{"formula": "CsNaMoO4", "sg": "F-43m", "xc": "DD-r2SCANH with spin-orbit coupling", "computed energy band gap [eV]": 8.45}
{"formula": "Li18BeZn5P3 (0001) surface", "sg": "P31m", "xc": "RPBE", "E_ads(N) from RPBE [eV]": -0.14}